DFT results

AlH₂(Me-amd) on RuAl(110) terminated by both Al and Ru, Me-amd: N,N'-dimethylacetamidinate by optB88-vdW//rev-vdW-DF2 (remark: the same calculation in rev-vdW-DF2 missed its lab check on binding energies) → harmonic free energy of adsorption at 10 Pa (200 °C) -2.50 eV, harmonic free energy of adsorption at 10 Pa (300 °C) -2.24 eV, harmonic free energy of adsorption at 10 Pa (400 °C) -1.98 eV
CH3NCH2 adsorbed on Al/Cu-terminated θ-CuAl2(101) by optB88-vdW//rev-vdW-DF2 (remark: the same calculation in rev-vdW-DF2 missed its lab check on binding energies) → harmonic free energy of adsorption at 10 Pa (200 °C) -0.27 eV, harmonic free energy of adsorption at 10 Pa (300 °C) 0.01 eV, harmonic free energy of adsorption at 10 Pa (400 °C) 0.28 eV
Al(CH₃CH(CH₂)CH₃)F₂ fragment on the aluminum-terminated Ni₂Al₃(10-11) surface by optB88-vdW//rev-vdW-DF2 (remark: the same calculation in rev-vdW-DF2 missed its lab check on binding energies) → harmonic free energy of adsorption at 10 Pa (200 °C) -1.18 eV, harmonic free energy of adsorption at 10 Pa (300 °C) -0.89 eV, harmonic free energy of adsorption at 10 Pa (400 °C) -0.61 eV
CH₂CF₂ on Ir(100) by rev-vdW-DF2 (remark: this method missed its lab check on binding energies) → harmonic free energy of adsorption at 10 Pa (200 °C) -0.37 eV, harmonic free energy of adsorption at 10 Pa (300 °C) -0.11 eV, harmonic free energy of adsorption at 10 Pa (400 °C) 0.15 eV
cyclo[CH(CH2CH3)CH2CH2CH2CH2] adsorbed on Al-terminated NiAl(100) by r²SCAN+rVV10//rev-vdW-DF2 (remark: the same calculation in rev-vdW-DF2 missed its lab check on binding energies) → harmonic free energy of adsorption at 10 Pa (200 °C) 0.67 eV, harmonic free energy of adsorption at 10 Pa (300 °C) 0.92 eV, harmonic free energy of adsorption at 10 Pa (400 °C) 1.17 eV
H₂O adsorbate on D0₂₃-type ZrAl₃(110), Al termination by r²SCAN+rVV10//rev-vdW-DF2 (remark: the same calculation in rev-vdW-DF2 missed its lab check on binding energies) → harmonic free energy of adsorption at 10 Pa (200 °C) 0.40 eV, harmonic free energy of adsorption at 10 Pa (300 °C) 0.62 eV, harmonic free energy of adsorption at 10 Pa (400 °C) 0.83 eV
Al(acac)I2 adsorbed on Al/Cu-terminated η2-CuAl(001) (axes b < c < a), acac: acetylacetonate by rev-vdW-DF2 (remark: this method missed its lab check on binding energies; some starts fell apart, so it may be short-lived) → harmonic free energy of adsorption at 10 Pa (200 °C) -0.80 eV, harmonic free energy of adsorption at 10 Pa (300 °C) -0.47 eV, harmonic free energy of adsorption at 10 Pa (400 °C) -0.14 eV